Simulation summary

r2SCAN+rVV10 gives vacancy-compensated Hf-doped zinc-blende Zn$_{0.67}$Mg$_{0.33}$O (Hf on 4.17% and vacancies on 4.17% of cation sites) (stress-free, Zn$_{28}$Mg$_{16}$Hf$_2$O$_{48}$ SQS supercell, one configuration) a Q$_{Bader}$(Zn), mean of 1.26 e, a Q$_{Bader}$(Mg), mean of 1.73 e, a Q$_{Bader}$(Hf), mean of 2.62 e and a Q$_{Bader}$(O), mean of -1.42 e.
r2SCAN+rVV10 predicts that layered hexagonal phase of ZnO with gallium on 8.33% of the cation sites and a compensating cation-vacancy concentration of 4.17% of those sites, constrained to stay flat (stress-free, Zn$_{42}$Ga$_4$O$_{48}$ SQS supercell, one configuration) has a Q$_{Bader}$(Zn), mean of 1.31 e, a Q$_{Bader}$(Ga), mean of 1.94 e and a Q$_{Bader}$(O), mean of -1.31 e.